1. Rh5Pt [Cmmm, no. 65]: DFT-r2SCAN volume 14.0 Å³ per atom
2. HfSiC2 [Pmc21]: PET-MAD-S 1.6 (machine-learned potential) volume 12.7 Å³ per atom